Calculated properties

Formula & System & Method & Remark & Rh 3d5/2 core-level binding energy relative to E$_{F}$ (calibrated against one experimental peak) [eV] & Rh 3d5/2 CLS relative to the substrate component [eV] \\
\hline
adsorbate-free Rh(111) & surface Rh atom (bonded to 9 Rh, and to Mo of the adsorbate; 0.1 Å below the adsorbate-free surface's top heavy atom) beside the adsorbed product of the step MoCl5 → MoCl4* + Cl*, at a coverage of 1.01/nm² & PBEsol ΔSCF on r²SCAN+rVV10 geometries & its lab check passed, but had no case like this; the product may have lower forms & 307.29 & 0.08 \\